Computed values

Mn substituting for Ru at the Σ5 (310)[001] symmetric tilt grain boundary in CsCl-type RuAl, one solute atom per 0.84 nm² | RPBE (remark: not checked against measurements) | min E_seg vs. substitutional solute in bulk RuAl (E_seg < 0: segregation favored): -0.34 eV
S substituting for Ru at the RuAl(110)/Ti-terminated TiN(111) coincidence interface, one solute atom per 1.64 nm², matched at 13:21 surface cells, rotated by 11.3°, TiN strained by 1.7% and -1.2% | PBEsol (remark: not checked against measurements; an idealized interface, with no sites tried inside the TiN) | min E_seg vs. substitutional solute in bulk RuAl (E_seg < 0: segregation favored): -1.46 eV